Simulation summary

* hexagonal Ca₆SeS₅ (space group P6̄2m, No. 189): LDA (remark: without LO-TO splitting) highest optical phonon frequency at Γ 319 cm-1
* Y3Co2Pd (space group P4/mmm): optB86b-vdW magnetic moment per atom 0.2 μB per atom
* ZrAgGa2 (space group P4/mmm), +3% biaxial strain in the (001) plane: PBEsol minimum optical phonon frequency ω_min at the Γ point (imaginary modes negative) 94.78 cm-1
* rhombohedral MgInAlO₄ (space group R3m, No. 160): PBEsol (remark: without LO-TO splitting) highest optical phonon frequency at Γ 707 cm-1